Simulation summary

Task: estimate the r2SCAN+rVV10 result for a film of CaWO$_{4}$(001) [I4$_{1}$/a] on RbAlF$_{4}$(001) [P4/mbm].
Answer: work of separation per unit area 0.177 J m⁻², shortest interatomic distance across the interface 3.17 angstrom and interface dipole barrier 0.239 eV

Task: estimate the r2SCAN+rVV10 result for a film of PtTe(0001) [R$\bar{3}$m] on ZrAl$_{3}$(001) [I4/mmm].
Answer: work of separation per unit area 1.34 J m⁻², shortest interatomic distance across the interface 2.74 angstrom and Φ(film) − Φ(substrate) 0.506 eV

Task: estimate the r2SCAN+rVV10 result for a film of TmTl(110) [Pm$\bar{3}$m] on MnBi(10$\bar{1}$0) [P6$_{3}$/mmc].
Answer: work of separation per unit area 1.33 J m⁻², shortest interatomic distance across the interface 2.96 angstrom and Φ(film) − Φ(substrate) -0.557 eV

Task: estimate the r2SCAN+rVV10 result for a film of NbPd$_{3}$(001) [I4/mmm] on HfW$_{2}$(111) [Fd$\bar{3}$m], lattice match 3.
Answer: work of separation per unit area 5.51 J m⁻², shortest interatomic distance across the interface 2.59 angstrom and Φ(film) − Φ(substrate) -0.339 eV